NiCr2O4 (I41/amd) by r2SCAN+U => shear modulus G 64 GPa, elastic modulus 173 GPa
Li4Mg2Bi2Se (P-3m1) by r2SCAN+rVV10 => D_calc 4.53 g cm⁻³, energy relative to the most stable decomposition products 36 meV/atom, energy of cohesion 2.78 eV atom⁻¹
MgZnBe2Se3S (Pm) by HSE06 => theoretical lowest direct bandgap 3.72 eV
ZnNiSi2O6 (C2/c), (110) surface by r2SCAN+U => E_surf 1.1 J m⁻²
Al3TaW3N8 (P63/mmc), (10-11) surface by r²SCAN (remark: may be polar) => E_surf 2.8 J m⁻²
W3TeS5 (Cm) by r²SCAN => electronic contribution to the dielectric constant from r2SCAN 11.19
PbMg15Sb8N24(101) slab (P1) by r²SCAN (remark: may be polar) => E_surf 1.3 J m⁻²
K12Cd6Te11 (Cm) by GLLB-SC => theoretical Eg,dir − Eg (GLLB-SC) 0.00 eV
LaCuAl3 (I4mm) by r²SCAN => volume per atom 20 Å3/atom
Sc3Te4 (Cmmm) by r2SCAN+rVV10 => shear modulus G 35 GPa, elastic modulus 86 GPa
Mo2CoAs3 (P63/mmc) by r²SCAN => incompressibility 183 GPa
PtGe2O6(11-1) slab (P21/c) by r²SCAN => E_surf 1.3 J m⁻²
Ag2ZnSiO4 (Pc), neutral vacancy on the oxygen sublattice by r²SCAN => vacancy-induced Δμ_tot 0.00 μB
KZn2RhSe4 (P-3m1) by HSE06 => volume per atom 23 Å3/atom
KNaLa4Ge2Te3 (P3m1) by PBEsol => incompressibility 30 GPa
ScHfSi4 (Amm2) by r²SCAN => total magnetic moment per atom 0.0 μB per atom
LiPtAl2 (Fm-3m), (110) surface by r²SCAN => E_surf 1.3 J m⁻²
InSbS4 (P2/m), (011) surface by r2SCAN+rVV10 => E_surf 0.3 J m⁻²
SrPtO3 (Cmcm) by r²SCAN => volume per atom 12 Å3/atom
VCoB (Pnma), face: (1 1 2) by PBEsol, with faces that a learned potential relaxed and DFT didn't => formation energy of a 5 nm nanoparticle from MLIP-relaxed slabs (no DFT relaxation) -0.366 eV atom⁻¹
Ca2LaNi5 (P-3m1) by r2SCAN+rVV10 => volume per atom 21 Å3/atom
Ti7O13(001) slab (C2/m) by r²SCAN => vacuum work function 5.0 eV
CrTa2Re2O15 (C2) by HSE06 => theoretical band gap 2.5 eV
HfAl8C7 (R-3m), (0001) surface by r²SCAN => E_surf 1.2 J m⁻²
ReGaAl(001) slab (I4mm) by r²SCAN => E_surf 1.2 J m⁻²
NaBa2La4Ni2Zn16Si2 (I4/mmm) by r2SCAN+rVV10 => E_f -0.4 eV atom⁻¹
CuV2O5 (P-1) by HSE06 => theoretical lowest direct bandgap 1.24 eV
Hf3TaPb2B6 (P3m1) by r²SCAN => total magnetic moment per atom 0.0 μB per atom
Hf3Hg2N2(0001) slab (R-3m) by r²SCAN => vacuum work function 4.5 eV
LaY5W4Sb2O24 (P2), (21-1) surface by r²SCAN => E_surf 0.7 J m⁻²
LaNi2Pt3 (P6/mmm) by r²SCAN => shear modulus G 79 GPa, elastic modulus 206 GPa
LiTlI4 (I-4) by G0W0@r2SCAN (with r2SCAN's spin-orbit coupling added) => theoretical lowest direct energy gap at the G0W0 level including spin–orbit interaction 2.57 eV, theoretical G₀W₀+SOC gap difference Eg(direct) − Eg(fundamental) 0.00 eV